DFT results

rev-vdW-DF2//r2SCAN+rVV10 gives the reaction Si(acac)3* + Hacac(g) → Si(acac)4* + H* (on O) at a top Si atom (originally bonded to 4 O) on amorphous SiO₂ with 1.4 free OH groups per square nanometre (1.45 nm² slab cell) (remark: not checked against measurements; a state may be metastable; another Si also takes a fifth neighbour, which the equation doesn't show; crowded by its periodic images; one patch of a glass that a learned potential made; the site is in a strained three-membered ring; the surface is metastable, as it has a lower form) a reaction energy of ligand uptake of -0.59 eV. HSE06 predicts that interstitial H in rock-salt PbSe (Fm-3m) (remark: a charge may not be stable; spin-orbit coupling matters here, and is left out; this method missed its lab check) has a transition level ε(1+/1-) measured from the VBM of 0.67 eV and a transition level ε(1+/1-) measured down from the CBM of 0.05 eV.